Computed values

Calculations on SrGa₂AsPO₇ (space group R3, #146) with sX-LDA yield a calculated band gap of 4.52 eV.
Calculations on Gd₂O₃ (gadolinium(III) oxide) (space group P6₃/mmc, #194) with r2SCAN yield a calculated band gap of 2.98 eV. As measured, Gd2O3 (Ia-3) has a band gap of 5.3 eV (approximate).
Calculations on C₁₆H₄Cl₄N₄ (space group P1̄, #2) (under 2 GPa pressure) with DSH yield a calculated band gap of 2.89 eV.
With HSE03, we obtain for NpSbTe (space group P4/nmm) a calculated band gap of 0.00 eV.
Calculations on In₃VO₄ (space group Imm2, #44) with r²SCANh yield a calculated band gap of 1.51 eV.
With PBEsol+DMFT, we obtain for CrIr₃ (space group Pm3̄m, #221) (sheared by +0.75% between the [110] and [001] axes) a calculated band gap of 0.00 eV.
With r2SCAN, we obtain for SrMgAg₂Ga₂ (space group P3̄m1, #164) a calculated band gap of 0.00 eV.
With HSE06, we obtain for InSnO3 (space group P-31m) (-0.8% biaxial strain in the (0001) plane) a calculated band gap of 2.27 eV.
With TM, we obtain for VWB₂ (space group Amm2, #38) a calculated band gap of 0.00 eV.
With PBEsol, we obtain for Ir2AlIn (space group P-3m1) a calculated band gap of 0.00 eV.
Calculations on Ba2SrCaS4 (space group Imma) with B1WC yield a calculated band gap of 3.06 eV.
With RS-DDH, we obtain for LaPbO₂Br (space group I4mm, #107) a calculated band gap of 4.32 eV.
Calculations on AgAlSiTe₄ (space group I4̄, #82) (ε = +2.4% along [001], all other strain components zero) with PBEsol yield a calculated band gap of 0.93 eV.
With HSE06+D3(BJ), we obtain for C₉H₃I₂NO₂S (space group C2/c, #15) a calculated band gap of 3.56 eV.
With PBEsol+D3(BJ), we obtain for SO3 (space group P21/c) a calculated band gap of 5.78 eV.
Calculations on Ti₄N₃O (space group Cmmm, #65) (fixed Ti₄C₃O cell) with BLYP yield a calculated band gap of 0.00 eV.
With MGGAC, we obtain for ZrHfSnSe6 (space group P3m1) a calculated band gap of 0.94 eV.
Calculations on Eu₃Bi₂ (space group R3̄c, #167) with r2SCAN yield a calculated band gap of 0.17 eV.
Calculations on Na₅H₄F (space group R3̄m, #166) with HSE06 yield a calculated band gap of 4.75 eV.
Calculations on PdInF₆ (space group P2/c, #13) with PBEsol yield a calculated band gap of 0.00 eV.
Calculations on Fe₂Pt₃Pd₂ (space group C2/m, #12) (uud spin arrangement) with HSE06 yield a calculated band gap of 0.00 eV.
Calculations on NaCaTlSn (space group F-43m) with HISS yield a calculated band gap of 0.37 eV.
With HSE06, we obtain for Mg₇Se₆Te (space group R3m, #160) a calculated band gap of 2.34 eV.
With DD-RSH-CAM, we obtain for MnC₄N₆ (manganese(II) dicyanamide) (space group P4₂/mnm, #136) (remark: not the ground state) a calculated band gap of 7.12 eV.
Calculations on Au₃Cu (space group Pm3̄m, #221) ((110)-plane biaxial strain: -2%) with r2SCAN yield a calculated band gap of 0.00 eV. In experiments on unstrained Au3Cu (ordered L1_2, Pm-3m), the band gap is 0 eV (metallic, no gap).
Calculations on MgGa₂GeN₄ (space group Pmm2, #25) with HSE12 yield a calculated band gap of 2.69 eV.
Calculations on TiO₂ (titania) (space group P6₂22, #180) with HSE06 yield a calculated band gap of 5.12 eV. Measurements on TiO2 (anatase, I41/amd) find a band gap of 3.2 eV.
With LDA (VWN), we obtain for LaIr2SnSi (space group I4mm) a calculated band gap of 0.00 eV.
With HSE06, we obtain for MgBeSi₂As₄ (space group I4̄, #82) ((001)-plane biaxial strain: -1%) a calculated band gap of 1.81 eV.
With HSE06@PBE, we obtain for H₃GaNF₃ (space group Aem2, #39) ((010) plane strained biaxially by +2.25%, remaining dimensions unchanged) a calculated band gap of 7.42 eV.
With HSE06+D3(BJ), we obtain for Hf₂VTe₆ (space group C2/m, #12) a calculated band gap of 0.00 eV.
With PBEsol, we obtain for BaLa₂MgS₅ (space group I4/mcm, #140) (uniaxial [110] strain of +1%) a calculated band gap of 1.27 eV.